formula  space group  case  functional  remark  result
K2NbSbO6  Fm-3m  Sn substituting for Nb, 1 in 4  PBE  -  unit-cell edge length a 8.071 Å; average distance from the dopant site to its 6 nearest neighbors 2.069 Å; change in cell volume per atom 1.191 %
monoclinic HZO(001) surface  P2₁/m  thickness t = 14.3 Å  HSE06@PBE  doubtful: the cells may differ in a second way, such as a distortion that only some of them made, so their differences needn't come from the stated change  theoretical smallest valence-to-conduction band gap at the same k-point 5.553 eV
orthorhombic TiNb₂CN₂(010) surface  Imm2  thickness t = 8.7 Å  optB88-vdW  -  E_vac − E_F 3.35 eV
cinnabar (mercury sulfide)  -  S-site As, 1/12 substitution  r2SCAN  -  total magnetic moment per cell 0.999 μB; highest spin magnetic moment among all atomic sites 0.344 μB
monoclinic Mo₃Al₃Si₂Ge  C2  -  r2SCAN  -  V/N 14.4 Å3/atom
cubic cesium tin(IV) chloride(111) surface  Fm3̄m  thickness t = 17.3 Å  PBEsol  -  ionisation energy 6.80 eV
CuZr2  I4/mmm  (001) surface, 22.1 Å film  LDA  -  E_vac − E_F 4.16 eV
orthorhombic In₃AlSb₄  Amm2  -  PET-MAD-S 1.6 (machine-learned potential)  -  V/N 33.5 Å3/atom